DFT results

According to hybrid DFT (HSE06), a neutral native tellurium interstitial in La₂AsTe (P4/mmm, no. 123) (supercell size: 32 atoms) has an electronic density of states near the Fermi level (within about 0.4 eV) of 0.312 states/eV per atom.
According to DFT (PBEsol), the (010) surface of MgZnS2 (Pnma) (7.3 Å film) (remark: doubtful: the cells may differ in a second way, such as a distortion that only some of them made, so their differences needn't come from the stated change) has an EA of 3.37 eV.
At the DFT (r2SCAN) level, the (110) facet of TaPt (Cmcm, no. 63) (5.4 Å thick film) shows a WF of 4.16 eV.
At the PET-MAD-S 1.6 (machine-learned potential) level, the (010) facet of In₄AlAs₃Sb₂ (Cm, no. 8) (4.4 Å thick film) shows a surface energy σ of 0.46 J/m^2.